First-principles data

isolated Ta adatom on Ti(0001) under 3% biaxial compressive strain; DFT (PBEsol) (remark: the program warned about an electronic state; the clean slab's structure differs between functionals); d$_{TS}$(ad–Ti), shortest, lowest-barrier hop 2.34 Å; adatom z coordinate at the saddle point of the easiest hop, with the clean surface's topmost atom at z = 0 1.39 Å; abs(m$_{s}$) of the adatom from Hirshfeld partitioning, saddle point of the lowest-barrier hop 0.08 μB